Sc4Zn3Si (R-3m), (10-10) surface, 4.0 Å film / r²SCAN / mean distance to the nearest neighbour: 2.733 Å / distance between the film's outermost nuclei: 3.143 Å / shortest distance between two atoms: 2.683 Å
cubic IrRhZnGa(110) slab (F-43m, #216), 4.2 Å slab / r²SCAN / mean distance to the nearest neighbour: 2.581 Å / distance between the film's outermost nuclei: 2.502 Å / shortest distance between two atoms: 2.560 Å